Calculated properties

Q: What does ωB97M-V//ωB97X-D3(BJ) give for the gas-phase protolysis Ir(acac)(CO)2 + H2O2 → Ir(OOH)(CO)2 + Hacac (Hacac: acetylacetone (enol), acac: acetylacetonate)?
A: The Eckart-barrier tunneling enhancement factor at the highest saddle point at 100 °C is 1, the Eckart-barrier tunneling enhancement factor at the highest saddle point at 200 °C is 1, the Eckart-barrier tunneling enhancement factor at the highest saddle point at 300 °C is 1 and the Eckart-barrier tunneling enhancement factor at the highest saddle point at 400 °C is 1.

Task: estimate the ωB97M-V//ωB97X-D3(BJ) result for the gas-phase protolysis CoCp2 + CH3OH → Co(CH3O)Cp + CpH.
Answer: Eckart tunneling factor at the highest transition state (100 °C, quartet path) 1, Eckart tunneling factor at the highest transition state (200 °C, quartet path) 1, Eckart tunneling factor at the highest transition state (300 °C, quartet path) 1 and Eckart tunneling factor at the highest transition state (400 °C, quartet path) 1

Task: estimate the ωB97M-V//ωB97X-D3(BJ) result for the gas-phase formation of InHCl2 and SiHCl3 from InCl3 and SiH2Cl2 via ligand exchange.
Answer: Eckart-barrier tunneling enhancement factor at the highest saddle point at 100 °C 1, Eckart-barrier tunneling enhancement factor at the highest saddle point at 200 °C 1, Eckart-barrier tunneling enhancement factor at the highest saddle point at 300 °C 1 and Eckart-barrier tunneling enhancement factor at the highest saddle point at 400 °C 1

Q: What does ωB97M-V//ωB97X-D3(BJ) give for the gas-phase reaction Ru(C2H5)Cp(CO)2 + C6H5OH → Ru(OC6H5)(C2H5)(CO)2 + CpH (second reactant: a molecular model of a phenolic hydroxyl; surface modeled: an oxidised carbon mask, or a resist)?
A: The Eckart-barrier tunneling enhancement factor at the highest saddle point at 100 °C is 1, the Eckart-barrier tunneling enhancement factor at the highest saddle point at 200 °C is 1, the Eckart-barrier tunneling enhancement factor at the highest saddle point at 300 °C is 1 and the Eckart-barrier tunneling enhancement factor at the highest saddle point at 400 °C is 1.

Q: What does ωB97M-V//ωB97X-D3(BJ) give for the gas-phase ligand exchange WF6 + AlH3 → WHF5 + AlH2F?
A: The Eckart-barrier tunneling enhancement factor at the highest saddle point at 100 °C is 1, the Eckart-barrier tunneling enhancement factor at the highest saddle point at 200 °C is 1, the Eckart-barrier tunneling enhancement factor at the highest saddle point at 300 °C is 1 and the Eckart-barrier tunneling enhancement factor at the highest saddle point at 400 °C is 1.

Task: estimate the ωB97M-V//ωB97X-D3(BJ) result for the gas-phase reaction HfCpCl3 + C6H5OH → Hf(OC6H5)CpCl2 + HCl (second reactant: a molecular model of a phenolic hydroxyl; surface modeled: an oxidised carbon mask, or a resist).
Answer: Eckart-barrier tunneling enhancement factor at the highest saddle point at 100 °C 1, Eckart-barrier tunneling enhancement factor at the highest saddle point at 200 °C 1, Eckart-barrier tunneling enhancement factor at the highest saddle point at 300 °C 1 and Eckart-barrier tunneling enhancement factor at the highest saddle point at 400 °C 1

Q: What does ωB97M-V//ωB97X-D3(BJ) give for the gas-phase reaction SiCl(CH3)3 + SiF(OSiH3)3 → SiF(CH3)3 + SiCl(OSiH3)3 (second reactant: a molecular model of a fluoride; surface modeled: silica)?
A: The Eckart-barrier tunneling enhancement factor at the highest saddle point at 100 °C is 1, the Eckart-barrier tunneling enhancement factor at the highest saddle point at 200 °C is 1, the Eckart-barrier tunneling enhancement factor at the highest saddle point at 300 °C is 1 and the Eckart-barrier tunneling enhancement factor at the highest saddle point at 400 °C is 1.

Q: What does ωB97M-V//ωB97X-D3(BJ) give for the gas-phase reaction Mo(CO)5 + Si(OH)(NH2)3 → MoH(OSi(NH2)3)(CO)5 (second reactant: a molecular model of a silanol on nitride; surface modeled: silicon nitride)?
A: The Eckart-barrier tunneling enhancement factor at the highest saddle point at 100 °C is 2.6, the Eckart-barrier tunneling enhancement factor at the highest saddle point at 200 °C is 1.8, the Eckart-barrier tunneling enhancement factor at the highest saddle point at 300 °C is 1.5 and the Eckart-barrier tunneling enhancement factor at the highest saddle point at 400 °C is 1.3.

Q: What does ωB97M-V//ωB97X-D3(BJ) give for the gas-phase reaction C6H5NH2 + Si(OH)(OSiH3)3 → H2O + Si(OSiH3)3(NHC6H5) (second reactant: a molecular model of a lone silanol; surface modeled: silica)?
A: The Eckart-barrier tunneling enhancement factor at the highest saddle point at 100 °C is 2.9, the Eckart-barrier tunneling enhancement factor at the highest saddle point at 200 °C is 1.9, the Eckart-barrier tunneling enhancement factor at the highest saddle point at 300 °C is 1.5 and the Eckart-barrier tunneling enhancement factor at the highest saddle point at 400 °C is 1.3.

Task: estimate the ωB97M-V//ωB97X-D3(BJ) result for the gas-phase ligand exchange Ir(acac)(CO)2 + AlCl3 → IrCl(CO)2 + Al(acac)Cl2 (acac: acetylacetonate).
Answer: Eckart-barrier tunneling enhancement factor at the highest saddle point at 100 °C 1, Eckart-barrier tunneling enhancement factor at the highest saddle point at 200 °C 1, Eckart-barrier tunneling enhancement factor at the highest saddle point at 300 °C 1 and Eckart-barrier tunneling enhancement factor at the highest saddle point at 400 °C 1

Task: estimate the ωB97M-V//ωB97X-D3(BJ) result for the gas-phase oxidative addition Rh(C2H4)Cp + CH3OH → RhH(C2H4)(CH3O)Cp.
Answer: Eckart-barrier tunneling enhancement factor at the highest saddle point at 100 °C 2.3, Eckart-barrier tunneling enhancement factor at the highest saddle point at 200 °C 1.7, Eckart-barrier tunneling enhancement factor at the highest saddle point at 300 °C 1.4 and Eckart-barrier tunneling enhancement factor at the highest saddle point at 400 °C 1.3

Q: What does ωB97M-V//ωB97X-D3(BJ) give for the gas-phase reaction Si(OCH3)3(CH2CH2CH3) + HOSiH2OSiH2OH → Si(OCH3)2(CH2CH2CH3)(OSiH2OSiH2OH) + CH3OH (path: proton relay through the neighboring OH; second reactant: a molecular model of a pair of neighbouring silanols; surface modeled: silica)?
A: The Eckart-barrier tunneling enhancement factor at the highest saddle point at 100 °C is 2.1, the Eckart-barrier tunneling enhancement factor at the highest saddle point at 200 °C is 1.5, the Eckart-barrier tunneling enhancement factor at the highest saddle point at 300 °C is 1.3 and the Eckart-barrier tunneling enhancement factor at the highest saddle point at 400 °C is 1.2.

Task: estimate the ωB97M-V//ωB97X-D3(BJ) result for the vapor-phase conversion of Pt(CH3)2(CO) into PtH2(CH3)2(CO) via H2 oxidative addition.
Answer: Eckart tunnelling factor for the highest-energy transition state of the triplet pathway at 100 °C 1.4, Eckart tunnelling factor for the highest-energy transition state of the triplet pathway at 200 °C 1.3, Eckart tunnelling factor for the highest-energy transition state of the triplet pathway at 300 °C 1.2 and Eckart tunnelling factor for the highest-energy transition state of the triplet pathway at 400 °C 1.1

Task: estimate the ωB97M-V//ωB97X-D3(BJ) result for the gas-phase abstraction MoO2I2 + CH3 → MoO2I + CH3I.
Answer: Eckart-barrier tunneling enhancement factor at the highest saddle point at 100 °C 1, Eckart-barrier tunneling enhancement factor at the highest saddle point at 200 °C 1, Eckart-barrier tunneling enhancement factor at the highest saddle point at 300 °C 1 and Eckart-barrier tunneling enhancement factor at the highest saddle point at 400 °C 1

Q: What does ωB97M-V//ωB97X-D3(BJ) give for the gas-phase abstraction SiH2Cl2 + O → SiHCl2 + OH?
A: The Eckart-barrier tunneling enhancement factor at the highest saddle point at 100 °C is 1.3, the Eckart-barrier tunneling enhancement factor at the highest saddle point at 200 °C is 1.2, the Eckart-barrier tunneling enhancement factor at the highest saddle point at 300 °C is 1.1 and the Eckart-barrier tunneling enhancement factor at the highest saddle point at 400 °C is 1.1.

Task: estimate the ωB97M-V//ωB97X-D3(BJ) result for the homogeneous gas-phase silylation step AlH(CH3)2 + SiHCl3 → AlH(SiCl3)(CH3) + CH4.
Answer: Eckart-barrier tunneling enhancement factor at the highest saddle point at 100 °C 4, Eckart-barrier tunneling enhancement factor at the highest saddle point at 200 °C 2.2, Eckart-barrier tunneling enhancement factor at the highest saddle point at 300 °C 1.7 and Eckart-barrier tunneling enhancement factor at the highest saddle point at 400 °C 1.4